Formula & Case & Method & Remark & Result \\
\hline
amorphous gallium zinc oxide with an atomic Ga:Zn ratio of 1:2 & O atom (bonded to 1 Ga and 3 Zn at 1.87 to 2.11 Å), defect-free, melt-quenched sample 6 & r2SCAN meta-GGA & such values missed their lab check; a learned potential made the glass & ¹⁷O C_Q 2.81 MHz; η (EFG) 0.61 \\
α-cristobalite SiO$_{2}$(101) with a single-silanol surface concentration of 4.9 × 10¹⁴ cm⁻² & reaction O-ZrI3* + NH3 → O-ZrI2(NH2)* + HI (co-reactant's ligand exchange; following O-H* + ZrI4 → O-ZrI3* + HI; the grafted Zr is bonded to one O and one OH of the surface), calculated in a cell of 1.63 square nanometers & transition-state theory on r²SCAN+rVV10 & this method missed its lab check on barriers; the products lie above the transition state & decadic logarithm of the rate of passage over the barrier (s⁻¹ per empty site) starting from gas at 1 Torr and 300 °C -2.3; decadic logarithm of the rate of passage over the barrier (s⁻¹ per empty site) starting from gas at 1 Torr and 400 °C -1.7; log10(k/s⁻¹) from the adsorbed state at 100 °C -8.2; log10(k/s⁻¹) from the adsorbed state at 200 °C -3.8; log10(k/s⁻¹) from the adsorbed state at 300 °C -0.9; log10(k/s⁻¹) from the adsorbed state at 400 °C 1.1 \\
one-third dissociated H$_{2}$S monolayer on zinc-blende ZnS(110) (one molecule per surface Zn, fragments SH and H) & band of the torsion of SH bonded to Zn (mixed with the torsion of SH2 bonded to Zn; one mode per cell) at the reacting site before the step S-H* + MoO2Cl2 → S-MoO2Cl* + HCl, cell covering 1.2 square nanometres & rev-vdW-DF2 & less sure, as it couples to atoms that were held & harm. freq. 426 cm⁻¹ \\
amorphous indium zinc oxide with an atomic In:Zn ratio of 1:3 & Zn atom (bonded to 4 O at 1.90 to 2.03 Å) (the higher in coupling of 2 such), defect-free, melt-quenched sample 7 & r2SCAN meta-GGA & such values missed their lab check; a learned potential made the glass; the sign means little, as η is near 1 & ⁶⁷Zn quadrupole coupling C_Q (eQV_zz/h) 16.7 MHz; η (EFG) 0.94 \\
polar Pca2₁ phase of Hf$_{0.5}$Zr$_{0.5}$O$_{2}$ with 6.25 cat.% Ba and compensating vacancies on 3.12% of O sites & (001)-oriented film at -2% biaxial strain, single Hf$_{15}$Zr$_{15}$Ba$_{2}$O$_{62}$ special quasirandom structure, lowest unconstrained polarization-switching path found for 32 formula units & r²SCAN+rVV10 & - & transition-state volume per cation 33.22 Å³; calculated E$_{gap}$ (at the transition state) 4.3 eV \\
amorphous InGaZnO_x (In/Ga/Zn molar ratio 1/3/6) & O atom (bonded to 1 Ga and 3 Zn; 3.04 Å from the defect) at an O vacancy holding two H (charge +2; as one H on metal and a hydroxyl; the missing O was bonded to 4 Zn; nearest metals Zn at 1.8 Å, Zn at 2.1 Å, Zn at 2.7 Å, Zn at 2.9 Å and Ga at 3.5 Å) & HSE06 on r²SCAN geometries & such values missed their lab check; a learned potential made the glass & ¹⁷O C_Q 4.10 MHz \\
t-phase Hf$_{0.5}$Zr$_{0.5}$O$_{2}$ (space group P42/nmc) with 6.25 cation% Mg and 12.5 cation% Ta & unstressed, disorder represented by a single Hf$_{13}$Zr$_{13}$Ta$_{4}$Mg$_{2}$O$_{64}$ quasirandom cell & GGA-PBEsol & the same calculation in r2SCAN+rVV10 missed its lab check; the tetragonal cell is distorted, and is tetragonal only on average & ε$_{r}$^S (static, mean) 45.8; smallest principal static relative permittivity, strain-clamped 20.7; middle eigenvalue of the static dielectric tensor at fixed strain 48.9; maximum principal value of the clamped static dielectric tensor (constant strain) 68.0 \\
A-lanthanum oxide & substitutional aluminum impurity at the lanthanum site neighboring a substitutional zirconium impurity at the lanthanum site ($\mathrm{Al_{La}}$–$\mathrm{Zr_{La}}$), charge 0, spin 1/2, about Cs symmetry, nucleus: Zr with 5 O at 2.05 to 2.34 Å and 1 Al at 3.12 Å, part of the defect and with the most spin & r²SCAN on HSE06 geometries & hardly checked against measurements for such a metal; this charge is never the stable one; the orbital term is left out, and may be large; the isotropic part lacks core polarization; in a test radical the isotropic part was over 25% off the all-electron value & axial hyperfine parameter b of ⁹¹Zr (defined by A∥ = a + 2b) -3.57 MHz \\